Calculated properties

Formula & Space group & Case & Method & Remark & Result \\
\hline
β-silicon nitride & P6₃/m & vacancy–magnesium defect pair (V_N–Mg_Si), q = +1, N site (3 × Si, 1.73 Å) & DFT-r2SCAN & - & Bader charge of N (one atom 2.2 Å from the defect's centre) -2.28 e; Bader charge of N (mean over 2 atoms 2.3 Å from the defect's centre) -2.29 e; Bader charge of N (one atom 2.8 Å from the defect's centre) -2.30 e; Bader charge of N (mean over 2 atoms 2.9 Å from the defect's centre) -2.31 e; Bader charge of Si (mean over 2 atoms 3.0 Å from the defect's centre, the lower in value of 2 sorts there) 2.95 e; Bader charge of Si (mean over 2 atoms 3.0 Å from the defect's centre, the higher in value of 2 sorts there) 3.09 e \\
adsorbate-free (1̄11) face of monoclinic-phase HfO₂ & - & band of the symmetric N-C stretch of CH3 bonded to N (mixed with the rock of CH3 bonded to N; one mode per cell) at the reacting site after the step SiMe3(NMe2) → SiMe3* + NMe2*, computational cell 1.3 nm² in area & rev-vdW-DF2 & not checked against measurements; the product may have lower forms & infrared intensity (per cell, field normal to the surface) 45 km/mol \\
α-stannous oxide & P4/nmm & tungsten replacing tin & DFT-HSE06 & a further charge may be stable; this method missed its lab check & highest stable charge 2 e; lowest stable charge 0.00 e \\
bare TiN(100) & - & tricarbonyl(trimethylenemethane)ruthenium adsorbed on a full inhibitor layer of hexafluoroacetylacetone (enol) (bound by Hhfac → C5HO2F6* + ½ H2; 2.8 per nm²), 1.78 nm² cell & r2SCAN+rVV10 & not checked against measurements; its electronic state is in doubt & molecular adsorption energy (negative if bound) -0.46 eV \\
oxygen vacancy in amorphous indium–gallium–zinc oxide (In:Ga:Zn atomic ratio 3:1:2) & - & N = 168 atoms, sample 2, E_F − E_CBM = 0, with respect to ½O₂ & DFT-r2SCAN & a learned potential made the glass; not checked against measurements & lowest formation energy plus long-range migration barrier (charge +2) 2.77 eV \\
gas-phase ligand exchange between TaF₅ and TiCl₄ to form TaClF₄ and TiCl₃F & - & - & collision-limit rate theory on ωB97M-V//ωB97X-D3(BJ) & not checked against measurements; no saddle was found, and the real rate may be far lower & log10 of an upper bound on the rate constant in cm³ molecule⁻¹ s⁻¹ (100 °C, high-pressure limit) -9.8; log10 of an upper bound on the rate constant in cm³ molecule⁻¹ s⁻¹ (200 °C, high-pressure limit) -9.7; log10 of an upper bound on the rate constant in cm³ molecule⁻¹ s⁻¹ (300 °C, high-pressure limit) -9.7; log10 of an upper bound on the rate constant in cm³ molecule⁻¹ s⁻¹ (400 °C, high-pressure limit) -9.6 \\
rhombohedral ZnInGaO₄ (indium gallium zinc oxide) & R3m & yttrium replacing zinc, ordered approximant, net defect charge +1 e, 1×10²⁶ defects/m³, e-ph scattering omitted & HSE06 (partly with r2SCAN force constants) + T-matrix and Boltzmann transport & the same calculation in r2SCAN missed its lab check on dopants that give free carriers; the defect's scattering is probably a little low; the real, disordered material conducts heat much less well & lattice thermal conductivity at 300 K (perpendicular to c) 23.3 W/(m K); lattice thermal conductivity at 300 K (along c) 17.1 W/(m K) \\
Ru(0001)-(2×2) with 0.25 ML of O in hcp sites & - & Si atom (in ClHSi; bonded to H and Cl, and to O and Ru of the surface) of reacted SiH2Cl2 (split into ClHSi (on O and Ru), H (on Ru) and Cl (on Ru)), coverage 0.99 × 10¹⁴ cm⁻² & r2SCAN on r2SCAN+rVV10 geometries & other products may be lower & Bader charge of Si (ground state) 2.28 e; Bader charge of Si (with the core hole, counting its charge) 1.53 e; adsorbate's gain of Bader electrons with the core hole (which overstates the charge transfer) 1.25 \\
substitutional Sn on an Ga site near the amorphous Al₂O₃/amorphous InGa₃Zn₂O₈ interface & - & depth in a-InGa₃Zn₂O₈ = 6.3 Å, relative to interface 1 & DFT-HSE06 & one site in one model; shallow levels aren't counted & stable charge across the gap of amorphous InGa3Zn2O8 1 e \\
methylated amorphous SiO2 (a model of SiOCH), with 2.8 Si-CH3 and 1.4 OH per nm² & - & (2,4-dimethylpentadienyl)(ethylcyclopentadienyl)ruthenium adsorbed on a full inhibitor layer of (dimethylamino)trimethylsilane (bound by SiMe3(NMe2) + H* → SiC3H9* + C2H7N; 0.7 per nm²), 1.45 nm² cell & r2SCAN+rVV10 & not checked against measurements; one patch of a glass that a learned potential made; the slab may have a lower form & molecular adsorption energy (negative if bound) -0.70 eV \\
alpha-Ga2O3 & R-3c & Sn on Ga's site, charge +1, no free-carrier scattering, 1e20 defects/cm³ & PBEsol (partly with r2SCAN force constants) + T-matrix and Boltzmann transport & the same calculation in r2SCAN missed its lab check on dopants that give free carriers; the defect's scattering is probably a little low & mean phonon-defect scattering rate from the force-constant change alone (1.5 THz) 0.16 ns⁻¹; mean phonon-defect scattering rate from the force-constant change alone (2 THz) 0.61 ns⁻¹; mean phonon-defect scattering rate from the force-constant change alone (3 THz) 4.7 ns⁻¹; mean phonon-defect scattering rate from the force-constant change alone (4 THz) 18 ns⁻¹; mean phonon-defect scattering rate from the force-constant change alone (6 THz) 14 ns⁻¹; mean phonon-defect scattering rate from the force-constant change alone (8 THz) 60 ns⁻¹ \\
aqueous cleavage of the B-N bond of B(OH)2-NHB(NH2)2 (a cluster model of boron nitride) by water (helped by H3PO4) & - & 1 M etchant, 3 more waters treated explicitly, associative channel & ωB97M-V/C-PCM//B3LYP-D4 & this method missed its lab check & Gibbs energy barrier at 25 °C (largest rise from the reactants or any minimum reached first) 46.6 kJ/mol; log10 of the Eyring rate per bond in s⁻¹ (25 °C, 1 mol/L of etchant) 4.6 \\
reaction Rh(acac)(CO)2* → Rh(CO)2* + acac* on Rh(111) precovered with 10.2 Si per nm² & - & 1.57 nm² cell, acac: acetylacetonate & RPBE//rev-vdW-DF2 & it binds differently on the clean surface & energy of the transition state less that on the clean surface, both relative to the gas -1.50 eV \\
hexagonal Ti (titanium) & P6₃/mmc & nitrogen at an interstitial site, at 1 bar N₂, assuming no compound formation & RPBE on rescaled r2SCAN geometries & the same calculation in r2SCAN missed its lab check on heats of solution; beyond the dilute limit, so only a formal value & log10 of the solubility in N atoms per host atom (100 °C) 41.1; log10 of the solubility in N atoms per host atom (400 °C) 20.8; log10 of the solubility in N atoms per host atom (800 °C) 11.4 \\
Sb in place of one Si atom 0.6 Å below the Co/Si-terminated CoSi(100) surface & - & Sb relaxes off the site & BEEF-vdW on rescaled rev-vdW-DF2 geometries & the same calculation in rev-vdW-DF2 missed its lab check on pure metals & segregation energy (from the like site 4.4 Å deep, negative if this site is favored) -1.96 eV \\
amorphous In-Ga oxide (In:Ga = 1:5) & - & O atom (bonded to 1 In and 2 Ga; 2.30 Å from the defect) at an O vacancy holding two H (charge +2; as one H on metal and a hydroxyl; the missing O was bonded to 3 Ga; nearest metals Ga at 2.0 Å, Ga at 2.2 Å, Ga at 2.6 Å, Ga at 3.2 Å and Ga at 3.4 Å) & DFT-r2SCAN & not checked against measurements; a learned potential made the glass; without the cell's charged background, about 0.2 eV higher per unit of positive charge; with the core hole its sign may differ & initial-state O 1s binding-energy shift (relative to its element's mean in the defect-free film) 0.34 eV; initial-state O 1s binding-energy shift (relative to the same atom without the defect) 0.65 eV \\
the gas-phase dissociative ionization e⁻ + SiBr(OMe) → SiBr⁺ + OCH3 + 2 e⁻ & - & - & r2SCAN-D4//ωB97X-D3(BJ) & not checked against measurements & thermochemical threshold energy at 0 K 11.92 eV \\
ferroelectric Pca2_1 Hf₀.₅Zr₀.₅O₂(001) film sandwiched between Mo(110) electrodes under short-circuit conditions & - & 8 cation planes thick, ordered alloy, bcc Mo strained to fit the film, abrupt single-domain model, polarization counted from cubic fluorite, polarized from bottom to top, with one O moved from the film's outermost layer into the electrode at the top interface, one per 79 Å², neutral cell, planes counted from the interface that the polarization points away from & r2SCAN+rVV10 & not checked against measurements & defect-induced band shift relative to the Fermi level in cation plane 7 0.05 eV; defect-induced band shift relative to the Fermi level in cation plane 8 0.04 eV \\
cubic GaAs (gallium(III) arsenide) & F4̄3m & Cu interstitial at the As-core 90° Shockley partial dislocation, Burgers vector 1/6⟨112⟩, line along ⟨110⟩, glide plane (111), core structure: glide set, with the double-period reconstruction, one defect per 16.0 Å of line & HSE06 on r2SCAN geometries & not checked against measurements & most stable charge state (at the core, Fermi level at mid-gap) -1 e; most stable charge state (in the bulk, Fermi level at mid-gap) 1 e \\
amorphous InGaZnO_x (In/Ga/Zn molar ratio 1/4/1) & - & Ga atom (neighbours O at 1.84, 1.85, 1.86 and 1.90 Å; nearest metal Ga at 3.13 Å; 3.4 Å from the defect) at interstitial H (charge 0; as a hydroxyl; nearest metals Ga at 2.1 Å, Ga at 2.4 Å, Zn at 2.4 Å, Ga at 2.6 Å and Ga at 3.3 Å) & LAK on r2SCAN geometries & not checked against measurements; a learned potential made the glass; it may ionize in a larger cell; the isotropic part lacks core polarization; this form is never the stable one in HSE06 & isotropic ⁶⁹Ga hyperfine coupling 34.5 MHz; principal ⁶⁹Ga hyperfine value (smallest in size) 33.7 MHz; principal ⁶⁹Ga hyperfine value (middle in size) 34.2 MHz; principal ⁶⁹Ga hyperfine value (largest in size) 35.7 MHz \\
formation of PtH(CH₃)₂Cl(CO) from Pt(CH₃)₂(CO) and HCl by gas-phase oxidative addition & - & - & transition-state theory with Eckart tunneling on ωB97M-V//ωB97X-D3(BJ) & this method missed its lab check on rates; overstated, as the saddle lies below the reactants; may be far slower at low pressure & log10 of the rate constant in cm³ molecule⁻¹ s⁻¹ (100 °C, high-pressure limit) -13.6; log10 of the rate constant in cm³ molecule⁻¹ s⁻¹ (200 °C, high-pressure limit) -13.5; log10 of the rate constant in cm³ molecule⁻¹ s⁻¹ (300 °C, high-pressure limit) -13.4; log10 of the rate constant in cm³ molecule⁻¹ s⁻¹ (400 °C, high-pressure limit) -13.3 \\
gas-phase negative ion formation via e⁻ + SeO₂Cl → SeOCl + O⁻ & - & - & r2SCAN-D4//ωB97X-D3(BJ) & not checked against measurements & thermochemical threshold energy at 0 K 1.16 eV \\
cubic C (carbon) & Fd3̄m & substitutional copper dopant, charge 0, spin 3/2, about Td symmetry, nucleus: C with 3 C at 1.50 Å and 1 Cu at 1.79 Å, 1.79 Å from the atom with the most spin, mean of 4 alike & PBEsol on HSE06 geometries & - & isotropic ¹³C hyperfine coupling a 13.5 MHz; axial ¹³C hyperfine coupling b (A∥ = a + 2b) 13.7 MHz; net spin on the atom (in its Voronoi cell) 0.338 electrons \\
amorphous In-Zn oxide (In:Zn = 1:3) & - & O atom (bonded to 2 In and 1 Zn; 3.10 Å from the defect) at an O vacancy (charge +2; the missing O was bonded to 4 Zn; nearest metals Zn at 2.4 Å, Zn at 2.5 Å, Zn at 2.6 Å, Zn at 2.6 Å and Zn at 3.3 Å) & LAK on r2SCAN geometries & such values missed their lab check; a learned potential made the glass; includes a lasting rearrangement of the glass & quadrupole coupling C_Q of ¹⁷O 3.49 MHz \\
bare Mo(110) slab & - & surface Mo atom (bonded to 10 Mo, and to O of the adsorbate; 0.2 Å above the adsorbate-free surface's top heavy atom; one of 3 alike) beside intact adsorbed Hf(OMe)4, coverage 0.89 × 10¹⁴ cm⁻² & RPBE ΔSCF on r2SCAN+rVV10 geometries & its lab check passed, but had no case like this & core-level Mo 3d5/2 binding energy (from the Fermi level, calibrated to one measured line) 227.95 eV; core-level Mo 3d5/2 binding-energy shift (relative to the substrate's own line) 0.05 eV \\
gas-phase dissociative electron attachment e⁻ + TeH(NMe2) → TeH + NMe2⁻ & - & - & CCSD(T)//ωB97X-D3(BJ) & not checked against measurements & thermochemical threshold energy at 0 K 1.19 eV \\
reaction Ir(C2H4)(acac)* → Ir(acac)* + C2H4* on Ir(211) & - & acac: acetylacetonate & rev-vdW-DF2 & this method puts whole depositions too far uphill & reaction energy (each species adsorbed separately) -0.40 eV \\
cluster of 3 Ir atoms on Si(111) terminated by a single H on each top Si atom & - & putative global minimum, including any reaction with the surface & rev-vdW-DF2 & the same calculation in r2SCAN+rVV10 missed its lab check; it reacts with the surface, and a lower structure may well be missing & binding energy per atom against isolated adatoms (positive if bound) 1.48 eV; energy per atom relative to the bulk metal 0.88 eV; binding energy per atom against free atoms (positive if bound) 6.82 eV \\
rhombohedral BTO & - & germanium replacing titanium, Δμ_i = 0 for all elements, relative to the elemental phases & rev-vdW-DF2 with HSE06 band edges & not checked against measurements & formation energy with Fermi level in mid gap 5.10 eV; most stable charge with Fermi level in mid gap 0.00 e \\
tetragonal (P42/nmc) Hf0.5Zr0.5O2 with Ga on 9.38% of the cation sites and V on 9.38% of the cation sites & - & stress-free, one quasi-random Hf13Zr13Ga3V3O64 cell & DFT-r2SCAN & not checked against measurements; the tetragonal cell is distorted, and is tetragonal only on average & shortest edge of the pseudocubic cell 5.031 Å; middle edge of the pseudocubic cell 5.062 Å; longest edge of the pseudocubic cell 5.296 Å \\
initially bare Cu(111), after adsorbing 6.1 Br per nm² & - & reaction HBr(g) → Br(surface) + 1/2 H2(g), 0.66 nm² cell & RPBE//r2SCAN+rVV10 & r2SCAN+rVV10 missed its lab check & mean reaction energy (from zero up to this coverage) -0.87 eV \\
adlayer of Cp on N-terminated ε-TaN(10-11) & - & slab area 1.12 × 10⁻¹⁴ cm² per cell & rev-vdW-DF2 & lies above a mixture of thinner and denser layers in rev-vdW-DF2 & work function (2.7 per nm²) 3.22 eV; mean Bader charge per adsorbate (2.7 per nm²) -0.51 e \\